First-principles data

free pair of neutral technetium and iridium atoms, lowest-energy electronic solution found, classical scattering integral over the repulsive part of the pair potential, Ir impact on Tc at rest, energy as E$_{lab}$ by scalar-relativistic r2SCAN (remark: not checked against measurements) -> nuclear stopping cross-section S$_n$(E) at E = 296 eV 638 eV Å², nuclear stopping cross-section S$_n$(E) at E = 889 eV 1310 eV Å², nuclear stopping cross-section S$_n$(E) at E = 2963 eV 2630 eV Å², nuclear stopping cross-section S$_n$(E) at E = 8890 eV 4440 eV Å²
free pair of neutral oxygen and titanium atoms, lowest-energy electronic solution found, classical scattering integral over the repulsive part of the pair potential, O impact on Ti at rest, energy as E$_{lab}$ by scalar-relativistic r2SCAN (remark: not checked against measurements) -> nuclear stopping cross-section S$_n$(E) at E = 133 eV 99.2 eV Å², nuclear stopping cross-section S$_n$(E) at E = 400 eV 180 eV Å², nuclear stopping cross-section S$_n$(E) at E = 1334 eV 287 eV Å², nuclear stopping cross-section S$_n$(E) at E = 4003 eV 350 eV Å²
free pair of neutral helium and aluminum atoms, lowest-energy electronic solution found, classical scattering integral over the repulsive part of the pair potential, He impact on Al at rest, energy as E$_{lab}$ by scalar-relativistic r2SCAN (remark: not checked against measurements) -> nuclear stopping cross-section S$_n$(E) at E = 115 eV 28.7 eV Å², nuclear stopping cross-section S$_n$(E) at E = 345 eV 34.9 eV Å², nuclear stopping cross-section S$_n$(E) at E = 1148 eV 34.4 eV Å², nuclear stopping cross-section S$_n$(E) at E = 3445 eV 29.5 eV Å²
free pair of neutral germanium and osmium atoms, lowest-energy electronic solution found, classical scattering integral over the repulsive part of the pair potential, Os impact on Ge at rest, energy as E$_{lab}$ by scalar-relativistic r2SCAN (remark: not checked against measurements) -> nuclear stopping cross-section S$_n$(E) at E = 362 eV 664 eV Å², nuclear stopping cross-section S$_n$(E) at E = 1086 eV 1290 eV Å², nuclear stopping cross-section S$_n$(E) at E = 3619 eV 2440 eV Å², nuclear stopping cross-section S$_n$(E) at E = 10857 eV 4130 eV Å²